interstitial H in amorphous In-Ga-Zn oxide (In:Ga:Zn = 3:1:1), 168-atom sample no. 4; HSE06 (remark: a learned potential made the glass; not checked against measurements; the RPA puts such levels lower in energy); level depth E$_C$ − ε(+1/-1) with each charge at its own most stable site (charge -1 limited to the hydride form): -1.08 eV; energy of the conduction band minimum relative to the (+1/-1) transition level, between each charge state's most favourable site: -0.81 eV
peroxide defect (q = +2) formed by hole self-trapping in amorphous In-Zn oxide with In:Zn = 1:1, on atoms within a few Å of an O site at the top of the valence band, originally bonded to Zn at 2.00 Å, In at 2.09 Å, Zn at 2.09 Å, In at 2.17 Å; r²SCAN (remark: a learned potential made the glass; not checked against measurements, and a related check on crystals missed; one site in one model); transition level ε(2+/0) measured down from the CBM: 0.79 eV; transition level ε(2+/0) measured from the VBM: 0.00 eV